Computed values

formula  case  theory  remark  ionisation energy of the positively polarised face [eV]  IP (P⁻ surface) [eV]  electron affinity χ of the positively poled surface [eV]  electron affinity E$_{vac}$ − E$_{C}$ on the side with negative bound polarization charge [eV]  calculated E$_{g}$ (counting any surface states) [eV]
a free-standing (101) film of 8 cation layers cut from polar orthorhombic (Pca21) ZrO2  polar axis c, with 1 × (NH2⁻ added on the positive face and H⁺ added on the negative face) per 37 Å² cell  HSE06 on r²SCAN+rVV10 geometries  not checked against measurements; sensitive to the arrangement of H; the k-mesh can miss a band edge  6.78  6.53  1.87  1.63  4.91
free-standing (100) slab of polar orthorhombic (Pca21) Hf$_{0.5}$Zr$_{0.5}$O$_{2}$ with 6 cation layers  spontaneous polarization along c, Hf and Zr on alternating atomic planes, substitutional NH on O sites at 2 per 26 Å² of each surface  one-shot HSE06 on r²SCAN+rVV10 orbitals and geometries  not checked against measurements; sensitive to the arrangement of H; the k-mesh can miss a band edge  5.87  6.04  1.70  1.87  4.17
free-standing (101) slab of polar orthorhombic (Pca21) HfO$_{2}$ with 8 cation layers  polar c axis, 1 O replaced by N on the positive surface and as many H⁺ adsorbed on the negative surface per 36 Å² cell  HSE06 on r²SCAN+rVV10 geometries  not checked against measurements; sensitive to the arrangement of H; the k-mesh can miss a band edge  7.05  6.21  2.27  1.44  4.77